Calculated properties

## HfAg2F7 (Cmcm)
hybrid DFT (HSE06) results
theoretical direct band gap: 2.56 eV
theoretical band-gap energy (incl. SOC): 2.51 eV

## AlZn2CuTe4 (I-42m)
DFT (r2SCAN) results
theoretical direct band gap: 1.64 eV

## Cu3Ca2SbO6 (R-3c)
hybrid DFT (HSE06) results
theoretical direct band gap: 2.79 eV

## Ga2Sr3O6 (I4/mmm)
hybrid DFT (HSE06) results
theoretical direct band gap: 3.59 eV
density: 5.54 g/cc
energy relative to the most stable decomposition products: 40 meV/atom

## Zn2BaSi2O7 (Cmcm)
hybrid DFT (HSE06) results
theoretical direct band gap: 5.43 eV

## Al2Ca4Si2O11 (C2/c)
hybrid DFT (HSE06) results
theoretical direct band gap: 6.18 eV

## chalcopyrite ZnSiAs2 (I-42d)
hybrid DFT (HSE06) results
theoretical direct band gap: 1.74 eV
experiment: smallest direct gap 2.13 eV (chalcopyrite, 300 K, A transition, pseudodirect material)

## Zn4SeS3 (R3m)
hybrid DFT (HSE06) results
theoretical direct band gap: 2.78 eV

## GaAlS3 (Cc)
r²SCAN+rVV10 results
theoretical direct band gap: 2.77 eV

## GaLuO3 (P6_3cm)
hybrid DFT (HSE06) results
theoretical direct band gap: 4.64 eV
theoretical band-gap energy (incl. SOC): 4.60 eV

## alpha-MnMoO4 (C2/m)
hybrid DFT (HSE06) results
theoretical direct band gap: 3.81 eV
theoretical band-gap energy (incl. SOC): 3.81 eV
density: 4.12 g/cc
energy relative to the most stable decomposition products: -101 meV/atom
experiment: density 4.178 g/cm³ (α, from lattice constants)

## GaSeCl (Pnnm)
HSE06+D3 results
theoretical direct band gap: 3.76 eV
density: 4.16 g/cc
energy relative to the most stable decomposition products: -33 meV/atom
experiment: GaSeCl (phase not stated): density 3.54 g/cm³